Calculated properties

crystal  space group  system  theory  remark  result
SrIr2Sn2  #139  -  r2SCAN meta-GGA  -  field gradient Vzz (Ir) -6.06 ×10²¹ V/m²; field gradient's asymmetry (Ir) 0.00
ZnAu2F8  #124  -  r2SCAN meta-GGA  -  field gradient Vzz (Au) -23.8 ×10²¹ V/m²; field gradient's asymmetry (Au) 0.15
Ba2OTe  #129  F_O, at the chemical potential limit most favorable to the defect  r2SCAN+rVV10 with HSE06 band edges  further charges may be stable  formation energy with Fermi level in mid gap -1.35 eV
alpha-FeP4  P21/c  Ge on P's site, site 4e at 0.07 0.72 0.86  HSE06 hybrid DFT  further charges may be stable  transition level above valence band (0/-1) 0.78 eV; transition level below conduction band (0/-1) 1.26 eV
AlNS2Cl4  Pnma  -  r2SCAN+rVV10 shifted to the HSE06 gap  -  Abbe number 6.0
cubic Y3Al5O12(110) covered by hexagonal NbN(10-10)  -  -  r2SCAN+rVV10  -  interface dipole 1.31 eV
ZnAu2F12  C2/c  197Au Mössbauer spectrum  r2SCAN meta-GGA  -  quadrupole splitting (Au) -0.31 mm/s; field gradient Vzz (Au) -2.90 ×10²¹ V/m²; field gradient's asymmetry (Au) 0.31
MnPd3In2  #123  -  r2SCAN + SOC  -  orbital moments (spins along c, Mn) 0.014 μB; orbital moments (spins along a, Mn) 0.010 μB
TiV6Sn6  #191  -  r2SCAN meta-GGA  -  site moments (Ti) -0.65 μB
V2MnFe  P4/mmm  -  r2SCAN + SOC  -  orbital moments (spins along c, Mn) 0.010 μB; orbital moments (spins along c, Fe) 0.042 μB; orbital moments (spins along a, Mn) 0.011 μB; orbital moments (spins along a, Fe) 0.042 μB
CeIrGe3  I4mm  -  r2SCAN meta-GGA  -  field gradient Vzz (Ir) -11.0 ×10²¹ V/m²; field gradient's asymmetry (Ir) 0.00; quadrupole coupling size (Ir) 218 MHz; highest NQR line (Ir) 109 MHz
CaMnTeO6  #149  -  r2SCAN+U  -  rms displacement at 298 K (O, c) 0.085 Å; rms displacement at 298 K (O, perpendicular to c) 0.078 Å
ZrPd9Au2  P4/mmm  -  r2SCAN meta-GGA  -  field gradient Vzz (Au) 1.49 ×10²¹ V/m²; field gradient's asymmetry (Au) 0.00
Ag2HgGeO4  #42  positive charge carriers (holes)  HSE06 + SOC  -  Seebeck coefficient at 600 K (doping 1e+18 per cm³) 738 μV/K; Seebeck coefficient at 600 K (doping 1e+19 per cm³) 580 μV/K; Seebeck coefficient at 600 K (doping 1e+20 per cm³) 383 μV/K; Seebeck coefficient at 600 K (doping 1e+21 per cm³) 194 μV/K
Na4OsO5  #79  -  r2SCAN shifted to the HSE06 gap  -  refractive index at 589 nm 0.36
WIrPt  #44  -  r2SCAN meta-GGA  -  field gradient's asymmetry (W) 0.15; field gradient Vzz (Ir) 6.97 ×10²¹ V/m²; field gradient's asymmetry (Ir) 0.49; quadrupole coupling size (Ir) 137 MHz; highest NQR line (Ir) 71.4 MHz
Hf6MnBi2  #189  -  r2SCAN + SOC  -  orbital moments (spins along c, Mn) -0.036 μB
TaN on H-terminated diamond(110)  -  -  r2SCAN meta-GGA  -  interface energy -0.17 J/m²
black sodalite (Na4Al3Si3O12)  -  -  r2SCAN meta-GGA  -  net magnetic moment 0.0 μB per atom
BaRhZn  P4/nmm  -  r2SCAN meta-GGA  -  energy above hull 33 meV/atom; cohesive energy 3.35 eV/atom; states at Fermi level 0.48 per eV per atom; unenhanced Sommerfeld coefficient 3.42 mJ/(mol K²); density 5.77 g/cm³
Co2NiAlC  #123  -  r2SCAN + SOC  -  magnetic anisotropy constant 0.46 MJ/m³; magnetic anisotropy energy 0.074 meV per magnetic atom
RbHgSbSe3  P21/c  -  r2SCAN+rVV10  -  field gradient Vzz (Hg) -15.3 ×10²¹ V/m²; field gradient's asymmetry (Hg) 0.49
FePS  P21/c  -  HSE06 + SOC  -  undoped Seebeck coefficient (best conducting, 600 K) 732 μV/K; undoped Seebeck coefficient (best conducting, 900 K) 427 μV/K; undoped Seebeck coefficient (second, 600 K) -45 μV/K; undoped Seebeck coefficient (second, 900 K) -115 μV/K; undoped Seebeck coefficient (third, 600 K) 796 μV/K; undoped Seebeck coefficient (third, 900 K) 497 μV/K
Si2Se3S  Cm  -  r2SCAN+rVV10 and r2SCAN  -  hole polaron mass 1.9 m_e
LaPd2Au2Zn  Cmmm  197Au Mössbauer spectrum  r2SCAN meta-GGA  -  quadrupole splitting (Au) -2.65 mm/s; field gradient Vzz (Au) -24.9 ×10²¹ V/m²; field gradient's asymmetry (Au) 0.11
SrIrGeSi2  #107  -  r2SCAN meta-GGA  -  quadrupole coupling size (Ir) 34.8 MHz; highest NQR line (Ir) 17.4 MHz
Ba3SiO5  #140  substitutional vanadium impurity at the Si site, at the chemical potential limit most favorable to the defect  r2SCAN with HSE06 band edges  -  formation energy with Fermi level at valence band top (charge +2) -2.43 eV; formation energy with Fermi level at valence band top (charge +1) -2.82 eV; formation energy with Fermi level at valence band top (charge 0) 0.13 eV; formation energy with Fermi level at valence band top (charge -1) 3.86 eV; formation energy with Fermi level at valence band top (charge -2) 8.44 eV; formation energy with Fermi level at valence band top (charge -3) 13.54 eV
Bi2Mg4O9  #165  Bi_Mg, 4d site at fractional coordinates 1/3, 2/3, 0.02, in equilibrium with the competing phases the host would decompose into  r2SCAN with HSE06 band edges  further charges may be stable  formation energy with Fermi level in mid gap -0.18 eV
Ca3BN3  #123  Vac_B  HSE06 hybrid DFT  -  transition level above valence band (+1/0) 0.79 eV; transition level below conduction band (+1/0) 0.53 eV
BaSr2IrO6  #14  -  r2SCAN meta-GGA  -  field gradient Vzz (Ir) 4.23 ×10²¹ V/m²; field gradient's asymmetry (Ir) 0.87; quadrupole coupling size (Ir) 83.4 MHz; highest NQR line (Ir) 46.6 MHz
RbNdMo2O8  #60  O_i, at the chemical potential limit most favorable to the defect  r2SCAN with HSE06 band edges  -  formation energy with Fermi level at valence band top (charge +1) 0.73 eV
Ca2VN3  #15  -  r2SCAN + SOC  -  undoped Seebeck coefficient (third, 900 K) -24 μV/K